| crystal | space group | system | method | calculated electronic band gap [eV] |
|---|---|---|---|---|
| intermetallic CdAg₅Zn₂ | No. 139 | - | LDA | 0.0 |
| ScHSSe | Cmc21 | +3% biaxial strain in the (010) plane | HSE06+D3(BJ) | 2.1 |